{"compound": "Mg2AlSbTe2", "space_group": "Imm2", "system": "wavelength: 2090", "method": "crystal optics for second-harmonic generation (r2SCAN+rVV10's bands, shifted to HSE06's gap)", "Δn(2090 nm)": 0.065, "min. phase-matched λ2ω [nm]": 883}